Simulation summary

formula, symmetry, method, Ag magnetic moment [μ_B], Co magnetic moment [μ_B], Mn magnetic moment [μ_B]
AgCoMnCl6, P-31c, r2SCAN+U, -0.19, 2.67, 4.20